compound & symmetry & case & functional & remark & result & expt. \\
\hline
delta-TaN & Fm-3m & - & DFT (PBEsol) & without LO-TO splitting & ω_max(Γ) 409 cm⁻¹ & - \\
Ni2Cu3 & C2/m & -1% biaxial strain in the (001) plane & EAM (force field) & - & mean atomic volume 12 Å^3/atom & - \\
Co2AgSn & Fm-3m & - & RPBE & not the ground state & mean atomic volume 15 Å^3/atom & - \\
CuAu-type copper indium sulfide & - & at 2 GPa & PET-MAD-S 1.6 (machine-learned potential) & - & C44 31.75 GPa; Poisson's ratio ν_H in the Hill approximation 0.373; aggregate compressional wave velocity V_P 4.758 km s⁻¹; polycrystalline transverse sound velocity 2.141 km s⁻¹; elastic-constant Debye temperature T_D 262.0 K & CuInS2 (I-42d) at ambient pressure: Debye temperature = 273 K (T -> 0 K) \\
SnBrI & - & 2D sheet, on the lattice of PbBrI & HSE06@PBE & doubtful & electron affinity (EA) 3.9 eV & - \\
Fe5Rh4Cu & P4/m, no. 83 & - & SCAN & - & magnetic moment per atom 2.0 μB/atom & - \\
In2GaBi3 & Imm2, no. 44 & - & PW91 & doubtful & average DOS within approximately ±0.2 eV of the Fermi level 0.092 states/eV per atom & - \\
CrGa2O4 & Fd-3m, no. 227 & - & DFT (r2SCAN) & not the ground state & maximum local spin moment 3.648 μ_B & - \\
TiSn2S3Se3 & - & sheet, -0.5% uniaxial strain along a shortest lattice vector & SCAN & doubtful & electron affinity (EA) 6.1 eV & - \\
ScGaN2 & P3m1 & - & DFT (PBE) & - & computed min. direct gap 2.369 eV & - \\
magnesium metagermanate & C2/m, no. 12 & - & rigid-ion Morse (force field) & - & polycrystalline shear modulus in the Voigt-Reuss-Hill approximation 66.74 GPa; VRH-averaged elastic modulus E 169.7 GPa; Poisson's ratio ν_H in the Hill approximation 0.271; aggregate compressional wave velocity V_P 6.997 km s⁻¹; polycrystalline transverse sound velocity 3.919 km s⁻¹; elastic-constant Debye temperature T_D 582.6 K & MgGeO3 (ilmenite structure, R-3): longitudinal speed of sound = 7.97 km/s (polycrystal), transverse speed of sound = 4.21 km/s (polycrystal) \\
Ta2SiGe & Pmm2 & - & DFT (PBEsol) & - & unit-cell parameter a 3.174 angstrom; unit-cell edge length b 4.048 angstrom; c lattice constant 5.002 angstrom; mass density 11.95 g/cm^3; average distance from each atom to its closest neighbor 2.671 angstrom; shortest Ta–X distance (X in the first shell) 2.661 angstrom & - \\